Task: estimate the DFT (r2SCAN) result for Ba₃Ni₂O₆ [I4/mmm] ((100) plane strained biaxially by -2.4%).
Answer: density of states within about 0.4 eV of the Fermi level 0.498 states/eV per atom, spin polarisation near the Fermi level 30.82 %, largest spin moment on one atom 0.947 μB and mean in-plane stress, positive in tension -4.082 GPa

Q: What does DFT (r2SCAN) give for As₃Cd₂PPbSn [P1] ((001) plane strained biaxially by +2%)?
A: The volume is 28.9 Å³/atom.

Task: estimate the DFT (r2SCAN) result for InSnTi₆ [Pm3̄].
Answer: density of states within about 0.2 eV of the Fermi level 1.457 states/eV per atom

Q: What does hybrid DFT (HSE06) give for GaInNa₂Te₄ [Amm2]?
A: The mean electron mass is 0.18 m_e.